DFT results

- Na4MgSi2Se6 (C2): r²SCAN's harmonic phonons zero-point shift of the gap at a fixed lattice, with r2SCAN's phonons -272 meV, shift of the gap at 300 K at a fixed lattice, with r2SCAN's phonons -487 meV
- BaBe(AsO4)F (Cc): r²SCAN's harmonic phonons zero-point shift of the gap at a fixed lattice, with r2SCAN's phonons -825 meV, shift of the gap at 300 K at a fixed lattice, with r2SCAN's phonons -1221 meV
- CaSnO3 (Cmcm): r²SCAN's harmonic phonons zero-point shift of the gap at a fixed lattice, with r2SCAN's phonons -503 meV, shift of the gap at 300 K at a fixed lattice, with r2SCAN's phonons -623 meV
- AlGeO3 (P-31m): r²SCAN's harmonic phonons zero-point shift of the gap at a fixed lattice, with r2SCAN's phonons -466 meV, shift of the gap at 300 K at a fixed lattice, with r2SCAN's phonons -553 meV